Simulation summary

* CaAgZnSi2 in I-4m2: r2SCAN meta-GGA Si–Si nearest-neighbor distance 2.31 angstrom, shortest Ag–Si bond length 2.56 angstrom, shortest Zn–Si bond length 2.56 angstrom, shortest Ca–Si bond length 3.18 angstrom
* Zr2GaSb in P21/m: r2SCAN meta-GGA real relative permittivity (n² − k²) at 633 nm 2.0, ε″(633 nm) 19
* DyOs2 in P63/mmc, recoil-free γ-ray resonance absorption by osmium-189: r2SCAN meta-GGA ⟨δ⟩ relative to a ¹⁸⁹Ir Mössbauer source -1.40 mm/s
* K3Tl3VBr8 in R-3m: r2SCAN+U+rVV10 V/N 36.4 Å³/atom
* C10H8I2N2O2Pb in C2/c: r2SCAN+rVV10 V/N 13.6 Å³/atom
* KNaPuCl6 in P-31c: r2SCAN+U average Bader volume of K 22.5 Å3, average Bader volume of Na 9.3 Å3, average Bader volume of Pu 18.0 Å3, average Bader volume of Cl 37.1 Å3
* K2NaErBr6 in P21/c: r2SCAN+rVV10 EFG V_zz (K) -0.70 ×10²¹ V/m², η of the EFG at K 0.36, absolute value of eQV_zz/h at the potassium nucleus 1.02 MHz, highest NQR transition frequency for K 0.519 MHz, EFG V_zz (Na) 0.168 ×10²¹ V/m², η of the EFG at Na 0.79
* PdSnTe3 in P21/m: r2SCAN+rVV10 absorptive part of the interband relative permittivity at 3 eV 9.0, absorptive part of the interband relative permittivity at 5 eV 7.2
* BaCo3V2O8(OH)2 in R-3m: r2SCAN+U occupation n_5p per Ba atom 5.9, DOS-weighted average of E − E_VBM over occupied Ba 5p states -11.47 eV, occupation n_3d per Co atom 7.2, DOS-weighted average of E − E_VBM over occupied Co 3d states -2.47 eV, occupation n_3d per V atom 2.9, DOS-weighted average of E − E_VBM over occupied V 3d states -3.91 eV
* Ca2MgN2 in P21/c: r2SCAN meta-GGA energy spacing of the two uppermost valence bands 0.05 eV
* Mg5Zn6 in Cmmm: r2SCAN meta-GGA bulk resistivity times mean free path along the axis where the product is largest 17.5 ×10⁻¹⁶ Ω m²
* C11H18N4O5SZn in P-1: r2SCAN+rVV10 m*_h (15° off [01−1]) 3.6 m_0, hole effective mass m_h* at 15° from the (100) normal 9.1 m_0, m*_h (6° off [011]) 31 m_0
* Y2CuAl in P4/mmm: r2SCAN meta-GGA occupation n_4d per Y atom 2.2, centre of gravity of the occupied Y 4d states with respect to the Fermi energy -1.96 eV, occupation n_3d per Cu atom 9.7, centre of gravity of the occupied Cu 3d states with respect to the Fermi energy -3.15 eV, occupation n_3p per Al atom 2.3, centre of gravity of the occupied Al 3p states with respect to the Fermi energy -1.92 eV
* Y5MgGa4 in P4/mmm: r2SCAN meta-GGA real relative permittivity (n² − k²) at 633 nm -3.7, ε″(633 nm) 28
* cerium disilicide in I41/amd: r2SCAN meta-GGA average Bader volume of Ce 20.7 Å3, average Bader volume of Si 20.1 Å3
* FeCu5 in C2/m: r2SCAN meta-GGA EFG V_zz (Fe) -3.00 ×10²¹ V/m², η of the EFG at Fe 0.03
* Pd2PtCu2Au2 in C2/m: r2SCAN meta-GGA elastic constant C44 65.6 GPa, elastic constant C55 40.8 GPa, elastic constant C66 68.9 GPa, elastic constant C15 -12.1 GPa, elastic constant C25 -6.5 GPa, elastic constant C35 20.0 GPa
* ScNbMo14 in Cmmm: r2SCAN meta-GGA ⟨q_Bader⟩(Sc) 1.34 e, ⟨q_Bader⟩(Nb) 0.56 e, ⟨q_Bader⟩(Mo) -0.14 e
* FePd8Al2 in C2/m: r2SCAN meta-GGA ħω_p 4.43 eV, root-mean-square Fermi velocity 4.87 ×10⁵ m/s, bulk resistivity × electron mean free path 14.6 ×10⁻¹⁶ Ω m², lowest free-carrier plasma energy 4.03 eV, ω_p,max 4.63 eV, resistivity scaling figure of merit ρλ for the best axis 13.4 ×10⁻¹⁶ Ω m²
* Fe6Ge2Si in P-62m: r2SCAN meta-GGA ⟨q_Bader⟩(Fe) 0.17 e, ⟨q_Bader⟩(Ge) -0.47 e, ⟨q_Bader⟩(Si) -0.07 e
* Ag2GeTe3 in Imm2: HSE06 hybrid DFT theoretical band gap in the presence of spin-orbit coupling 0.00 eV [experiment: Ag2GeTe3 (phase not stated): band gap = 0.25 eV (thermal gap, transport)]
* MgHgSe2 in P3m1: r2SCAN+rVV10 G 13.9 GPa, elastic modulus (E) 38.4 GPa, lateral contraction ratio ν 0.38, crystal density 5.78 g/cm³, bulk modulus of elasticity 51.4 GPa, universal elastic anisotropy (A_U) 0.27
* Zn3Cr3O8 in R-3m: r2SCAN+U magnetization M 0.57 μB/atom
* ordered BaZn3Ga0.5Al0.5 in C2/m: r2SCAN meta-GGA occupation n_5p per Ba atom 6.0, centre of gravity of the occupied Ba 5p states with respect to the Fermi energy -13.78 eV, occupation n_3d per Zn atom 10, centre of gravity of the occupied Zn 3d states with respect to the Fermi energy -7.56 eV, occupation n_4s per Ga atom 1.6, centre of gravity of the occupied Ga 4s states with respect to the Fermi energy -6.25 eV